Simulation summary

CoSi2(111) without adsorbates, its outer trilayer consisting of one Co plane between two Si planes, surface Si atom (bonded to 3 Co and 2 Si, and to I and Hf of the adsorbate; level with the adsorbate-free surface's top heavy atom; one of 2 alike) beside reacted HfI4 (split into HfI3 (on Co and Si) and I (on Co and Si)), adsorbed at an areal density of 0.91/nm²
functional: r2SCAN+rVV10
remark: other products may be lower
minimum Si–Co bond length: 2.23 angstrom
Si-Co bond length (max): 2.27 angstrom
length of the shortest silicon–silicon bond: 2.55 angstrom
length of the longest silicon–silicon bond: 2.56 angstrom
silicon–iodine bond distance to the adsorbate: 2.74 angstrom
silicon–hafnium bond distance to the adsorbate: 2.76 angstrom